We ran r2SCAN+rVV10 on the reaction Hhfac → C5HF6O2* + H* (by C-H scission; Hhfac = hexafluoroacetylacetone (enol)) on clean W(110) (1.13 nm² periodic slab model) and found that its Bader charge of the reacting W atom at the transition state is 0.31 e, its Bader charge of the reacting C atom at the transition state is -0.59 e and its Bader charge of the reacting H atom at the transition state is -0.05 e.